Calculated properties

Crystal, Space group, System, Functional, Result
tetragonal Ga4 Mn1 Rh2, P4/mmm, -, optB88-vdW, electronic DOS in a window of about ±0.4 eV centered on the Fermi energy 0.517 states/eV per atom; maximum local spin moment 2.482 Bohr magnetons
cubic In1 Ni2 Sn3, Pn-3m, -, hybrid DFT (HSE06), electronic DOS in a window of about ±0.4 eV centered on the Fermi energy 0.270 states/eV per atom
tetragonal As1 B4 Mo10 P1, I422, -, DFT-LDA, electronic DOS in a window of about ±0.4 eV centered on the Fermi energy 0.677 states/eV per atom
cubic As1 Au1 Sb1, P2_13, pressure: 4 GPa, N12, electronic DOS in a window of about ±0.4 eV centered on the Fermi energy 0.384 states/eV per atom